- Sr4Cu2N (I4/mmm): PBEsol density of electronic states g(E) within roughly 0.2 eV on either side of the Fermi level 0.520 states/eV per atom, G$_{H}$ 16.66 GPa, Young's modulus (Voigt–Reuss–Hill average) 42.94 GPa, elastic modulus C$_{11}$ 69.82 GPa, elastic modulus C$_{12}$ 10.16 GPa, elastic modulus C$_{13}$ 23.77 GPa
- Ag3Cu (Pm-3m): HSE06 volume 16.4 A^3/atom
- TaN2F4 (P-1), +3% uniaxial strain along [001]: optB88-vdW computed VBM–CBM gap 0.00 eV
- rhombohedral Hg$_{3}$MgS$_{2}$Te$_{2}$ (No. 160): r2SCAN+rVV10 (remark: doubtful: it includes the strain energy of another functional's geometry) formation enthalpy -0.37 eV/atom
- monoclinic ordered AgSe$_{0.5}$S$_{0.5}$ (No. 8): r²SCAN volume 20.7 A^3/atom
- triclinic PtSnHfSeS$_{5}$ (No. 1): BEEF-vdW (remark: doubtful) directionally averaged hole effective mass (harmonic mean) 0.935 mₑ
- BaHfN2 (I-42d): PBEsol electron band mass 0.35 mₑ
- B2 AlPd, biaxially strained by +1.2% in the (001) plane: HISS density of electronic states g(E) within roughly 0.2 eV on either side of the Fermi level 0.245 states/eV per atom, Fermi-surface average of v$_{F}$ 13.42 10⁵ m/s